First-principles data

With HSE06, we obtain for the complex formed by a substitutional Si impurity at the Hf site and a substitutional Sr impurity at the Hf site in HfZrO4 (Pc) (ordered arrangement of the alloy atoms) a binding energy (positive if they attract) (Si_Hf(0) + Sr_Hf(-2) → Si_Hf–Sr_Hf(-2)) of 0.79 eV. Calculations on CrWN2 (Amm2) with r²SCAN yield a states at Fermi level with spin-orbit coupling of 0.018 per eV per atom and a cohesive energy with spin-orbit coupling of 5.77 eV/atom. Calculations on the (001) surface of Y2BiO2 (I4/mmm) (ending in half a plane of Bi over Y) with r²SCAN yield an outer atoms move out from slab middle (Bi) of -0.05 Å. Calculations on KFe(CO)3(CN)3 (R-3) with r2SCAN+rVV10 yield a theoretical least direct gap of 4.72 eV. With r2SCAN+U, we obtain for an Y2MnCrO6(010) slab (P21/c) (2 O termination above Y, pattern: 2 of 2 that end so) a moment within spheres of topmost atoms (Cr) of 2.32 μB and a moment within spheres of topmost atoms (Mn) of 3.16 μB. With r2SCAN with HSE06 band edges, we obtain for a missing S atom in Ag2MgGeS4 (I-4) (remark: further charges may be stable) a zero phonon line (electron capture at charge +2) of 1.43 eV, a relaxation energy (electron capture at charge +2) of 0.67 eV, a mean phonon energy (electron capture at charge +2) of 29 meV, a lower bound on the Huang Rhys factor (electron capture at charge +2) of 23.2, a classical barrier to nonradiative capture (electron capture at charge +2) of 0.21 eV and an emission peak if radiative (electron capture at charge +2) of 0.76 eV. With r2SCAN with HSE06 band edges, we obtain for a substitutional F impurity at the S site in PtS (P42/mmc) a transition level above valence band (+1/0) of 1.44 eV and a transition level below conduction band (+1/0) of 0.21 eV. With r2SCAN+rVV10, we obtain for the (011) surface of CsCuS4 (P212121) (ending in Cs over S) a filled surface states above valence top of 0.18 eV, an empty surface states below conduction bottom of 0.12 eV and a tensile surface stress averaged over directions of 0.1 N/m.